Computed values

With r2SCAN meta-GGA, we obtain for TiSiP2I2 in Pm (at 0.5 GPa) a density of states within about 0.2 eV of the Fermi level of 0.246 states/eV per atom.
With DFT (PBEsol), we obtain for Cu2MgHfSe4 in P-3m1 a density of states within about 0.2 eV of the Fermi level of 0.452 states/eV per atom.
Experimentally, PtFe3 (ordered fcc, Pm-3m) has an ordered moment of 2.7 μB (for Fe). With r2SCAN meta-GGA, we obtain for PtFe3 in P4/mmm a density of states within about 0.2 eV of the Fermi level of 0.677 states/eV per atom, a mean Fermi velocity of 3.265 10⁵ m/s, a spin polarisation near the Fermi level of -64.47 % and a largest spin moment on one atom of 3.056 μB.
Calculations on η-AuSn₄ in Ccce, #68 with DFT (PBE) yield a density of states within about 0.2 eV of the Fermi level of 0.449 states/eV per atom.